Simulation summary

At the hybrid DFT (HSE06) level, AuScO2 in R-3m shows a magnetic moment per atom of 0.0 Bohr magnetons per atom.
At the r2SCAN+rVV10 level, La3GeSe2 in #71 shows an atomic volume of 29 Å³ per atom.
At the DFT (r2SCAN) level, cubic NiP2 (111) in #205 (non-spin-polarized) shows a workfunction of 5.1 eV.
According to r2SCANh, GeOS in #24 has an atomic volume of 20 Å³ per atom.
At the DFT-PBEsol level, TaTiB2 in #26 shows a ΔH_f of -0.9 eV per atom.
At the HSEsol level, Ga3P4H3 in #36 shows a static ε_r of 9.
According to at 0 K, the Pockels tensor, Na5AlP2O8F2 in #147 has a max. clamped EO coefficient r_ij of 0.00 pm/V, a maximum clamped n³r/ε (ε along the applied field) of 0.00 pm/V and a n³r^S in the optimum orientation of 0.0 pm/V.
At the perturbation theory (r2SCAN) level, SnGeTe2 in R3m (temperature: 300, bands: hse06, carriers: electrons, doping: 19) shows an ε_∞ used in AMSET of 39.5.
At the Boltzmann equation in PET-MAD, on a structure that the potential relaxed and DFT didn't level, Be2SiS4 in #111 (temperature: 300) shows a mean lattice thermal conductivity κ_L at 300 K (BTE, machine learning potential) of 16.89 W m-1 K-1, a largest principal value of the lattice thermal conductivity tensor at 300 K (machine learning interatomic potential, phonon BTE) of 16.95 W m-1 K-1, a MLIP-BTE phonon thermal conductivity at 300 K, minimised over all directions of 16.77 W m-1 K-1, a ratio of κ_L along the most conductive direction to that along the least conductive at 300 K (Boltzmann transport, ML interatomic potential) of 1.01, a mean phonon thermal conductivity κ_ph at 300 K for isotopically pure material (Boltzmann transport, machine-learned force field) of 17.29 W m-1 K-1 and an average phonon linewidth-to-frequency ratio at 300 K from the Boltzmann transport equation with a machine-learned interatomic potential of 0.47 %.
At the DFT (r2SCAN) level, MnGe2O6 (210) in #58 (remark: may be polar) shows a surface energy per unit area of 1.3 J/m².
At the r2SCAN+rVV10, from the optical spectrum level, Mo4Ta8LiN16 in #123 shows a plasma frequency ω_p of the free electrons of 6.42 eV.
According to Boltzmann equation in PET-MAD, on a structure that the potential relaxed and DFT didn't, Ag2Tl2SiTe4 in #42 (temperature: 300) has an average phonon linewidth-to-frequency ratio at 300 K from the Boltzmann transport equation with a machine-learned interatomic potential of 27.68 %.
According to DFT (r2SCAN), WHfLi2N4 in #7 has a largest squared coupling factor of the longitudinal thickness mode of 23.3 %, a d_33,max of 22.5 pC/N, a maximum longitudinal piezoelectric constant e_33 of 3.05 C/m², a largest thin-film transverse piezoelectric coefficient e31,f of 1.57 C/m², a highest longitudinal piezoelectric g constant of 95.4 mV m/N and a (e31,f²/ε)_max of 15.1 GPa.
According to phonons at Γ and the response to a field (r2SCAN), AgAs2 in #14 (temperature: 600, bands: hse06, carriers: electrons, doping: 19) has a static dielectric constant used in AMSET of 17.7 and an effective polar phonon frequency in energy units of 11 meV.
At the DFT (r2SCAN) level, Rh2Mg2B in #71 shows a r2SCAN electron-phonon resistivity at 300 K in the lowest-resistivity direction of 4.71 μΩ cm, a maximum-to-minimum directional resistivity ratio from the r²SCAN functional of 2.86, a ρ_ph(77 K) from Ziman's formula with r2SCAN of 0.91 μΩ cm, a phonon-limited temperature coefficient of resistivity α (300 K) of 0.384 % per K, a Drude relaxation time at 300 K (r2SCAN) of 31.1 fs and an intraband plasma energy at the r2SCAN level of 4.86 eV.
At the r2SCAN with the gap of HSE06, with independent particles level, InSrCsS3 in #63 shows a 193 nm k value of the film of 1.31 and a film refractive index at 193 nm of 2.30.
At the r2SCAN+U level, NiMg2O3 in #71 shows a bulk modulus of 181 GPa.
According to DFT (r2SCAN), the (101) surface of CoNiSi4 in P4/mmm (no spin) has a surface energy per unit area of 1.5 J/m².
At the DFT (r2SCAN) level, WVTa2Se6 in #182 shows a ΔH_f of -0.8 eV per atom.
At the r2SCAN, from the Fermi surface level, Al4Si in I4/m shows a ⟨ω_p⟩ of 11.36 eV.
At the hybrid DFT (HSE06) level, Al4Ac3LaO12 in #229 shows a calculated energy gap including spin-orbit interaction of 5.26 eV, a ρ_calc of 8.27 g/cm3 and a decomposition energy ΔE_d (compound minus competing phases) of 7 meV/atom.
At the Meep, on r2SCAN with the gap of HSE06 level, ZnHg2Te3 in #119 shows an extinction ratio of the wire grid at 248 nm of 40.7 dB and an optical transmission through the wire-grid polarizer (WGP) at 248 nm of 42 %.
According to r2SCAN+rVV10, WNF in #186 has a magnetic moment per atom of 0.0 Bohr magnetons per atom.
According to the RPA on the rivals' mixture (on r2SCAN's orbitals), Al3Tc3Hf2Sc4 in #164 has an energy above the mixture of competing phases (RPA) of 61 meV/atom.